Simulation summary

Within PBEsol on r2SCAN geometries, vacancy-assisted Mn migration in IrSi [Pnma, No. 62] (Ir-substitutional, in a pair with V_Ir, axes chosen so that c > a > b) (remark: not checked against measurements; activation energies built on it missed their lab check) is found to have a migration barrier (along [010]) of 2.81 eV, a upper bound on the migration barrier (in all three dimensions) of 3.10 eV and a top of the highest hop in which the guest moves (above the lowest guest-vacancy pair) of 2.81 eV.